Bi6SnTe10 (space group No. 166) was studied in HSE06, where its calculated min. direct gap equals 0.80 eV, its calculated energy gap including spin-orbit interaction equals 0.09 eV and its calculated lowest direct energy gap with spin–orbit effects equals 0.10 eV. Within r²SCAN, calcium oxide (space group No. 194) is found to have a calculated min. direct gap of 4.33 eV. In experiments on CaO (NaCl type, Fm-3m), the smallest direct gap is 6.88 eV (single crystal, 2 K, direct gap at X point). Within HSE06, NaTlNpCl5 (space group No. 15) is found to have a calculated min. direct gap of 3.61 eV. RbKSiSeS2 (space group No. 12) was studied in r2SCAN+rVV10, where its calculated min. direct gap equals 2.94 eV. C2H9MnNO7P2 (space group No. 9) was studied in HSE06, where its calculated min. direct gap equals 5.68 eV. Tl2Ca(SeO3)2 (space group C2/m) was studied in HSE06, where its calculated min. direct gap equals 3.68 eV, its calculated energy gap including spin-orbit interaction equals 3.19 eV and its calculated lowest direct energy gap with spin–orbit effects equals 3.54 eV. Na3LiNiRuO6 (space group No. 5) was studied in r2SCAN+U, where its calculated min. direct gap equals 0.92 eV. KCuPO4 (space group P21) was studied in HSE06, where its calculated min. direct gap equals 3.88 eV.